Crystal; System; Functional; Remark; Result
isolated system of one neutral neon atom and one neutral bismuth atom; lowest state found, E(AB) − E(A) − E(B); scalar-relativistic LDA; "not checked against measurements; lacks spin-orbit coupling, which matters here"; "two-body interaction energy at 2.6 Å separation 0.255 eV; two-body interaction energy at 2.8 Å separation 0.099 eV; two-body interaction energy at 3 Å separation 0.023 eV; two-body interaction energy at 3.25 Å separation -0.015 eV; two-body interaction energy at 3.5 Å separation -0.025 eV"
isolated system of one neutral chlorine atom and one neutral potassium atom; lowest state found, E(AB) − E(A) − E(B); scalar-relativistic Hartree-Fock; not checked against measurements; "two-body interaction energy at 0.45 Å separation 1025.0 eV; two-body interaction energy at 0.5 Å separation 775.3 eV; two-body interaction energy at 0.6 Å separation 478.4 eV; two-body interaction energy at 0.7 Å separation 316.2 eV; two-body interaction energy at 0.8 Å separation 213.8 eV; two-body interaction energy at 0.9 Å separation 139.9 eV"
an isolated pair of neutral H and F atoms; lowest electronic state found, relative to the separate atoms; scalar-relativistic MP2; not checked against measurements; "two-body interaction energy at 0.25 Å separation 150.1 eV; two-body interaction energy at 0.3 Å separation 94.90 eV; two-body interaction energy at 0.35 Å separation 60.10 eV; two-body interaction energy at 0.4 Å separation 37.54 eV; two-body interaction energy at 0.45 Å separation 22.64 eV; two-body interaction energy at 0.5 Å separation 12.66 eV"
isolated system of one neutral cobalt atom and one neutral cesium atom; lowest state found, E(AB) − E(A) − E(B); scalar-relativistic LDA; not checked against measurements; "two-body interaction energy at 1.3 Å separation 33.62 eV; two-body interaction energy at 1.4 Å separation 20.12 eV; two-body interaction energy at 1.5 Å separation 11.52 eV; two-body interaction energy at 1.6 Å separation 6.088 eV; two-body interaction energy at 1.8 Å separation 0.779 eV; two-body interaction energy at 2 Å separation -0.896 eV"
isolated system of one neutral iodine atom and one neutral bismuth atom; lowest state found, E(AB) − E(A) − E(B); scalar-relativistic LDA; "not checked against measurements; lacks spin-orbit coupling, which matters here"; "two-body interaction energy at 2 Å separation 4.556 eV; two-body interaction energy at 2.2 Å separation -0.150 eV; two-body interaction energy at 2.4 Å separation -2.257 eV; two-body interaction energy at 2.6 Å separation -3.026 eV"
isolated system of one neutral vanadium atom and one neutral zirconium atom; lowest state found, E(AB) − E(A) − E(B); scalar-relativistic ωB97M-V; not checked against measurements; "two-body interaction energy at 0.25 Å separation 9560.8 eV; two-body interaction energy at 0.3 Å separation 6345.5 eV; two-body interaction energy at 0.35 Å separation 4279.0 eV; two-body interaction energy at 0.4 Å separation 2950.0 eV; two-body interaction energy at 0.45 Å separation 2114.0 eV; two-body interaction energy at 0.5 Å separation 1554.4 eV"
isolated system of one neutral nitrogen atom and one neutral arsenic atom; lowest state found, E(AB) − E(A) − E(B); scalar-relativistic MP2; not checked against measurements; "two-body interaction energy at 0.4 Å separation 920.8 eV; two-body interaction energy at 0.5 Å separation 477.2 eV; two-body interaction energy at 0.6 Å separation 269.6 eV; two-body interaction energy at 0.7 Å separation 162.6 eV; two-body interaction energy at 0.8 Å separation 99.24 eV; two-body interaction energy at 0.9 Å separation 58.09 eV"
isolated system of one neutral phosphorus atom and one neutral nickel atom; lowest state found, E(AB) − E(A) − E(B); scalar-relativistic MP2; not checked against measurements; "two-body interaction energy at 0.2 Å separation 8010.6 eV; two-body interaction energy at 0.25 Å separation 5048.1 eV; two-body interaction energy at 0.3 Å separation 3295.9 eV; two-body interaction energy at 0.35 Å separation 2231.6 eV; two-body interaction energy at 0.4 Å separation 1549.9 eV; two-body interaction energy at 0.45 Å separation 1106.1 eV"
isolated system of one neutral argon atom and one neutral lead atom; lowest state found, E(AB) − E(A) − E(B); scalar-relativistic Hartree-Fock; not checked against measurements; "two-body interaction energy at 0.7 Å separation 718.2 eV; two-body interaction energy at 0.8 Å separation 439.7 eV; two-body interaction energy at 0.9 Å separation 280.5 eV"
an isolated pair of neutral Ne and Fe atoms; lowest electronic state found, relative to the separate atoms; scalar-relativistic LDA; not checked against measurements; two-body interaction energy at 2.8 Å separation -0.024 eV
neutral Ga atom interacting with a second neutral Ga atom in vacuum; lowest state found, E(AB) − E(A) − E(B); scalar-relativistic LDA; not checked against measurements; "two-body interaction energy at 1.2 Å separation 37.87 eV; two-body interaction energy at 1.3 Å separation 23.62 eV; two-body interaction energy at 1.4 Å separation 14.58 eV; two-body interaction energy at 1.5 Å separation 8.708 eV; two-body interaction energy at 1.6 Å separation 4.847 eV; two-body interaction energy at 1.8 Å separation 0.610 eV"
isolated system of one neutral lanthanum atom and one neutral mercury atom; lowest state found, E(AB) − E(A) − E(B); scalar-relativistic r2SCAN; not checked against measurements; "two-body interaction energy at 0.4 Å separation 9392.3 eV; two-body interaction energy at 0.45 Å separation 6585.1 eV; two-body interaction energy at 0.5 Å separation 4771.5 eV; two-body interaction energy at 0.6 Å separation 2637.0 eV; two-body interaction energy at 0.7 Å separation 1520.5 eV; two-body interaction energy at 0.8 Å separation 922.8 eV"
isolated system of one neutral nitrogen atom and one neutral lead atom; lowest state found, E(AB) − E(A) − E(B); scalar-relativistic r2SCAN; "not checked against measurements; lacks spin-orbit coupling, which matters here"; "two-body interaction energy at 1.4 Å separation 7.623 eV; two-body interaction energy at 1.5 Å separation 3.114 eV; two-body interaction energy at 1.6 Å separation 0.403 eV; two-body interaction energy at 1.8 Å separation -1.899 eV; two-body interaction energy at 2 Å separation -2.259 eV"
isolated system of one neutral phosphorus atom and one neutral niobium atom; lowest state found, E(AB) − E(A) − E(B); scalar-relativistic PBE0; not checked against measurements; "two-body interaction energy at 0.5 Å separation 1172.1 eV; two-body interaction energy at 0.6 Å separation 665.1 eV; two-body interaction energy at 0.7 Å separation 410.4 eV; two-body interaction energy at 0.8 Å separation 264.7 eV; two-body interaction energy at 0.9 Å separation 171.5 eV; two-body interaction energy at 1 Å separation 110.1 eV"
isolated system of one neutral sulfur atom and one neutral tantalum atom; lowest state found, E(AB) − E(A) − E(B); scalar-relativistic PBE0; "not checked against measurements; lacks spin-orbit coupling, which matters here"; "two-body interaction energy at 1.5 Å separation 8.731 eV; two-body interaction energy at 1.6 Å separation 2.815 eV; two-body interaction energy at 1.8 Å separation -3.425 eV; two-body interaction energy at 2 Å separation -5.467 eV"
isolated system of one neutral rhodium atom and one neutral lutetium atom; lowest state found, E(AB) − E(A) − E(B); scalar-relativistic CCSD(T); not checked against measurements; "two-body interaction energy at 0.5 Å separation 3542.0 eV; two-body interaction energy at 1.8 Å separation -2.274 eV; two-body interaction energy at 2 Å separation -4.517 eV"
isolated system of one neutral fluorine atom and one neutral tellurium atom; lowest state found, E(AB) − E(A) − E(B); scalar-relativistic r2SCAN; not checked against measurements; two-body interaction energy at 1.8 Å separation -3.476 eV
an isolated pair of neutral Te and I atoms; lowest electronic state found, relative to the separate atoms; scalar-relativistic CCSD(T); not checked against measurements; "two-body interaction energy at 1.4 Å separation 68.20 eV; two-body interaction energy at 1.5 Å separation 46.94 eV; two-body interaction energy at 1.6 Å separation 31.89 eV; two-body interaction energy at 1.8 Å separation 13.58 eV; two-body interaction energy at 2 Å separation 4.544 eV; two-body interaction energy at 2.2 Å separation 0.326 eV"
isolated system of one neutral chlorine atom and one neutral arsenic atom; lowest state found, E(AB) − E(A) − E(B); scalar-relativistic PBE0; not checked against measurements; "two-body interaction energy at 1.1 Å separation 62.87 eV; two-body interaction energy at 1.2 Å separation 39.89 eV; two-body interaction energy at 1.3 Å separation 24.33 eV; two-body interaction energy at 1.4 Å separation 13.98 eV; two-body interaction energy at 1.5 Å separation 7.218 eV; two-body interaction energy at 1.6 Å separation 2.866 eV"
isolated system of one neutral carbon atom and one neutral sodium atom; lowest state found, E(AB) − E(A) − E(B); scalar-relativistic MP2; not checked against measurements; "two-body interaction energy at 0.07 Å separation 8667.4 eV; two-body interaction energy at 0.1 Å separation 5172.7 eV; two-body interaction energy at 0.125 Å separation 3632.9 eV; two-body interaction energy at 0.15 Å separation 2670.7 eV; two-body interaction energy at 0.2 Å separation 1599.3 eV; two-body interaction energy at 0.25 Å separation 1063.2 eV"
an isolated pair of neutral F and Na atoms; lowest electronic state found, relative to the separate atoms; scalar-relativistic PBE0; not checked against measurements; "two-body interaction energy at 0.35 Å separation 719.9 eV; two-body interaction energy at 0.4 Å separation 503.8 eV; two-body interaction energy at 0.45 Å separation 359.1 eV; two-body interaction energy at 0.5 Å separation 260.7 eV; two-body interaction energy at 0.6 Å separation 145.4 eV; two-body interaction energy at 0.7 Å separation 87.92 eV"
isolated system of one neutral oxygen atom and one neutral thallium atom; lowest state found, E(AB) − E(A) − E(B); scalar-relativistic CCSD(T); not checked against measurements; "two-body interaction energy at 0.5 Å separation 1016.4 eV; two-body interaction energy at 0.6 Å separation 564.4 eV; two-body interaction energy at 0.7 Å separation 327.2 eV"
isolated system of one neutral yttrium atom and one neutral bismuth atom; lowest state found, E(AB) − E(A) − E(B); scalar-relativistic MP2; "not checked against measurements; lacks spin-orbit coupling, which matters here"; "two-body interaction energy at 2 Å separation 5.011 eV; two-body interaction energy at 2.2 Å separation 0.335 eV; two-body interaction energy at 2.4 Å separation -1.638 eV; two-body interaction energy at 2.6 Å separation -2.292 eV"
isolated system of one neutral sulfur atom and one neutral thallium atom; lowest state found, E(AB) − E(A) − E(B); scalar-relativistic PBE0; not checked against measurements; "two-body interaction energy at 0.7 Å separation 628.8 eV; two-body interaction energy at 0.8 Å separation 380.1 eV; two-body interaction energy at 0.9 Å separation 233.4 eV"
isolated system of one neutral helium atom and one neutral molybdenum atom; lowest state found, E(AB) − E(A) − E(B); scalar-relativistic ωB97M-V; not checked against measurements; "two-body interaction energy at 2.2 Å separation 0.403 eV; two-body interaction energy at 2.4 Å separation 0.272 eV; two-body interaction energy at 2.6 Å separation 0.188 eV; two-body interaction energy at 2.8 Å separation 0.130 eV; two-body interaction energy at 3 Å separation 0.089 eV"
isolated system of one neutral chromium atom and one neutral xenon atom; lowest state found, E(AB) − E(A) − E(B); scalar-relativistic PBE0; not checked against measurements; "two-body interaction energy at 0.7 Å separation 652.7 eV; two-body interaction energy at 0.8 Å separation 410.9 eV; two-body interaction energy at 0.9 Å separation 269.3 eV; two-body interaction energy at 1 Å separation 178.0 eV; two-body interaction energy at 1.1 Å separation 117.5 eV; two-body interaction energy at 1.2 Å separation 79.57 eV"
isolated system of one neutral sodium atom and one neutral lead atom; lowest state found, E(AB) − E(A) − E(B); scalar-relativistic Hartree-Fock; "not checked against measurements; lacks spin-orbit coupling, which matters here"; two-body interaction energy at 2.6 Å separation -0.450 eV
isolated system of one neutral krypton atom and one neutral tungsten atom; lowest state found, E(AB) − E(A) − E(B); scalar-relativistic ωB97M-V; not checked against measurements; "two-body interaction energy at 0.8 Å separation 556.8 eV; two-body interaction energy at 0.9 Å separation 347.6 eV; two-body interaction energy at 1 Å separation 222.5 eV"
isolated system of one neutral hydrogen atom and one neutral hafnium atom; lowest state found, E(AB) − E(A) − E(B); scalar-relativistic Hartree-Fock; not checked against measurements; "two-body interaction energy at 0.3 Å separation 487.5 eV; two-body interaction energy at 0.35 Å separation 333.4 eV; two-body interaction energy at 0.4 Å separation 236.6 eV"
an isolated pair of neutral Cr and Ba atoms; lowest electronic state found, relative to the separate atoms; scalar-relativistic LDA; not checked against measurements; "two-body interaction energy at 2.2 Å separation -0.224 eV; two-body interaction energy at 2.4 Å separation -0.552 eV; two-body interaction energy at 2.6 Å separation -0.650 eV; two-body interaction energy at 2.8 Å separation -0.936 eV"
an isolated pair of neutral C and Mn atoms; lowest electronic state found, relative to the separate atoms; scalar-relativistic Hartree-Fock; not checked against measurements; "two-body interaction energy at 0.35 Å separation 888.8 eV; two-body interaction energy at 0.4 Å separation 639.5 eV; two-body interaction energy at 0.45 Å separation 470.7 eV; two-body interaction energy at 0.5 Å separation 347.7 eV; two-body interaction energy at 0.6 Å separation 189.3 eV; two-body interaction energy at 0.7 Å separation 104.4 eV"
an isolated pair of neutral Li and Bi atoms; lowest electronic state found, relative to the separate atoms; scalar-relativistic PBE0; "not checked against measurements; lacks spin-orbit coupling, which matters here"; "two-body interaction energy at 1.3 Å separation 13.57 eV; two-body interaction energy at 1.4 Å separation 9.532 eV; two-body interaction energy at 1.5 Å separation 6.784 eV; two-body interaction energy at 1.6 Å separation 4.762 eV; two-body interaction energy at 1.8 Å separation 1.863 eV; two-body interaction energy at 2 Å separation 0.242 eV"